DFT results

[r2SCAN] tetragonal gadolinium orthovanadate (GdVO₄) (I4₁/a): V quadrupolar coupling constant C_Q (absolute value) = 5.83 MHz, V NQR frequency ν_NQR (highest line) = 1.25 MHz, principal EFG component V_zz at the O site = 2.99 ×10²¹ V/m², EFG asymmetry parameter η at the O site = 0.60, O quadrupolar coupling constant C_Q (absolute value) = 1.85 MHz, O NQR frequency ν_NQR (highest line) = 0.523 MHz
[r2SCAN] trigonal Ba₂NiZn₆ (P3̄m1): Ni quadrupolar coupling constant C_Q (absolute value) = 1.12 MHz, Ni NQR frequency ν_NQR (highest line) = 0.562 MHz, principal EFG component V_zz at the Zn site = -4.66 ×10²¹ V/m², EFG asymmetry parameter η at the Zn site = 0.39, Zn quadrupolar coupling constant C_Q (absolute value) = 13.7 MHz, Zn NQR frequency ν_NQR (highest line) = 4.00 MHz
[r2SCAN] hexagonal GdMgAg (P6̄2m): Mg quadrupolar coupling constant C_Q (absolute value) = 1.63 MHz, Mg NQR frequency ν_NQR (highest line) = 0.488 MHz
[r2SCAN] CaAl2GeO6 (R-3): Al quadrupolar coupling constant C_Q (absolute value) = 4.50 MHz, Al NQR frequency ν_NQR (highest line) = 1.35 MHz, principal EFG component V_zz at the Ge site = 2.65 ×10²¹ V/m², EFG asymmetry parameter η at the Ge site = 0.00, Ge quadrupolar coupling constant C_Q (absolute value) = 12.6 MHz, Ge NQR frequency ν_NQR (highest line) = 2.09 MHz
[r2SCAN] tetragonal Sr₂Ag₄GaAl₃ (P4̄m2): Ga quadrupolar coupling constant C_Q (absolute value) = 12.6 MHz, Ga NQR frequency ν_NQR (highest line) = 6.31 MHz
[r2SCAN] tetragonal La₂Sc₂Si₂O (I4/mmm): O quadrupolar coupling constant C_Q (absolute value) = 0.887 MHz, O NQR frequency ν_NQR (highest line) = 0.266 MHz
[r2SCAN] tetragonal CuAl₃As₂Se₂ (P4̄m2): As quadrupolar coupling constant C_Q (absolute value) = 4.81 MHz, As NQR frequency ν_NQR (highest line) = 2.68 MHz, principal EFG component V_zz at the Se site = -12.2 ×10²¹ V/m², EFG asymmetry parameter η at the Se site = 0.94
[r2SCAN] tetragonal SrCu₉Al₄ (I4/mcm): Al quadrupolar coupling constant C_Q (absolute value) = 5.09 MHz, Al NQR frequency ν_NQR (highest line) = 1.53 MHz
[r2SCAN] c-trizirconium tetranitride: N quadrupolar coupling constant C_Q (absolute value) = 0.410 MHz, N NQR frequency ν_NQR (highest line) = 0.307 MHz
[r2SCAN] orthorhombic GdScS₃ (Pnma): Sc quadrupolar coupling constant C_Q (absolute value) = 6.74 MHz, Sc NQR frequency ν_NQR (highest line) = 1.31 MHz
[r2SCAN] rhombohedral Sc₄CoPd₂Ag (R3̄m): Pd quadrupolar coupling constant C_Q (absolute value) = 6.14 MHz, Pd NQR frequency ν_NQR (highest line) = 1.84 MHz, principal EFG component V_zz at the Ag site = -1.87 ×10²¹ V/m², EFG asymmetry parameter η at the Ag site = 0.00
[r2SCAN] KNaPdF6 (P312): Na quadrupolar coupling constant C_Q (absolute value) = 2.04 MHz, Na NQR frequency ν_NQR (highest line) = 1.02 MHz, principal EFG component V_zz at the F site = 21.5 ×10²¹ V/m², EFG asymmetry parameter η at the F site = 0.07
[r2SCAN] Ca2Co5Ge4 (Fmmm): Ge quadrupolar coupling constant C_Q (absolute value) = 50.9 MHz, Ge NQR frequency ν_NQR (highest line) = 7.76 MHz
[r2SCAN] Mg2ZrNi (P4mm): Ni quadrupolar coupling constant C_Q (absolute value) = 2.92 MHz, Ni NQR frequency ν_NQR (highest line) = 1.46 MHz
[r²SCAN+rVV10] orthorhombic Na₂SrCl₄ (Cmcm): Sr quadrupolar coupling constant C_Q (absolute value) = 31.7 MHz, Sr NQR frequency ν_NQR (highest line) = 4.84 MHz
[r2SCAN] tetragonal La₂Pd₃ZnSi₄ (P4̄m2): Zn quadrupolar coupling constant C_Q (absolute value) = 8.27 MHz, Zn NQR frequency ν_NQR (highest line) = 2.48 MHz
[r²SCAN+rVV10] tetragonal CsLi₂BaCl₅ (P4/mmm): Li quadrupolar coupling constant C_Q (absolute value) = 0.0067 MHz, Li NQR frequency ν_NQR (highest line) = 0.0033 MHz, principal EFG component V_zz at the Ba site = -2.41 ×10²¹ V/m², EFG asymmetry parameter η at the Ba site = 0.00, Ba quadrupolar coupling constant C_Q (absolute value) = 13.7 MHz, Ba NQR frequency ν_NQR (highest line) = 6.87 MHz
[r2SCAN] tetragonal sodium metatantalate: Ta quadrupolar coupling constant C_Q (absolute value) = 43.1 MHz, Ta NQR frequency ν_NQR (highest line) = 9.24 MHz
[r²SCAN+U] monoclinic CuGeTeO₆ (C2/c): Ge quadrupolar coupling constant C_Q (absolute value) = 24.5 MHz, Ge NQR frequency ν_NQR (highest line) = 3.97 MHz, principal EFG component V_zz at the Te site = 8.45 ×10²¹ V/m², EFG asymmetry parameter η at the Te site = 0.37
[r²SCAN+U+rVV10] tetragonal KCrBrCl₂ (P4/mmm): Br quadrupolar coupling constant C_Q (absolute value) = 173 MHz, Br NQR frequency ν_NQR (highest line) = 86.6 MHz, principal EFG component V_zz at the Cl site = 12.9 ×10²¹ V/m², EFG asymmetry parameter η at the Cl site = 0.07, Cl quadrupolar coupling constant C_Q (absolute value) = 25.6 MHz, Cl NQR frequency ν_NQR (highest line) = 12.8 MHz
[r2SCAN] tetragonal La₂ZrAu₃Al₄ (P4̄m2): Zr quadrupolar coupling constant C_Q (absolute value) = 6.54 MHz, Zr NQR frequency ν_NQR (highest line) = 1.96 MHz
[r2SCAN] tetragonal Li₂LaAlO₄ (I4̄2m): La quadrupolar coupling constant C_Q (absolute value) = 6.60 MHz, La NQR frequency ν_NQR (highest line) = 1.42 MHz, principal EFG component V_zz at the Al site = 0.29 ×10²¹ V/m², EFG asymmetry parameter η at the Al site = 0.00, Al quadrupolar coupling constant C_Q (absolute value) = 1.03 MHz, Al NQR frequency ν_NQR (highest line) = 0.310 MHz
[r²SCAN+rVV10] DySBr (Pmmn): Br quadrupolar coupling constant C_Q (absolute value) = 59.7 MHz, Br NQR frequency ν_NQR (highest line) = 30.4 MHz
[r2SCAN] tetragonal Ru₂ZrGa (P4/mmm): Zr quadrupolar coupling constant C_Q (absolute value) = 1.86 MHz, Zr NQR frequency ν_NQR (highest line) = 0.557 MHz, principal EFG component V_zz at the Ga site = -3.95 ×10²¹ V/m², EFG asymmetry parameter η at the Ga site = 0.00, Ga quadrupolar coupling constant C_Q (absolute value) = 16.3 MHz, Ga NQR frequency ν_NQR (highest line) = 8.17 MHz